First-principles data

hexagonal Mg2Mo3O8 (magnesium molybdenum oxide) [P6_3mc, hexagonal], Hf_Mg (6-fold site), 1 out of 4 by r2SCAN (remark: doubtful: a label or description may not fit the structure that was computed) -> theoretical widest gap near the Fermi level 0.815 eV, theoretical gap between filled and empty levels 0.000 eV